Computed values

When CN adsorbed on hydroxylated α-Al2O3(0001), with 15.3 bridging OH per nm² (coverage 0.73 per nm², intact) is calculated with r2SCAN+rVV10, the shortest bond from adsorbate C to surface O is 1.92 Å, the minimum H-bond length, surface O-H···N (H···acceptor distance) is 2.10 Å and the maximum adsorption-induced C–N bond length change is 0.010 Å.

We ran rev-vdW-DF2 on tricarbonyl(2,3-dimethylbutadiene)ruthenium adsorbed on bare RuO2(110) (associative (non-dissociative) adsorption at 0.85 nm⁻²) and found that its shortest bond from adsorbate C to surface O is 1.30 Å.